Simulation summary

CoAl (Pm-3m), in shear on (110) along [1-11], other stresses relaxed | DFT (r2SCAN) (remark: run without spin, though a magnetic state lies lower at the highest stress) | distance between the Co-Co neighbours that the load stretches most (at 0% shear strain): 2.820 Å | distance between the Co-Co neighbours that the load stretches most (at 1.4% shear strain): 2.839 Å | distance between the Co-Co neighbours that the load stretches most (at 3.5% shear strain): 2.870 Å | distance between the Co-Co neighbours that the load stretches most (at 7% shear strain): 2.928 Å | distance between the Co-Co neighbours that the load stretches most (at 10.5% shear strain): 2.991 Å | distance between the Co-Co neighbours that the load stretches most (at 14% shear strain): 3.057 Å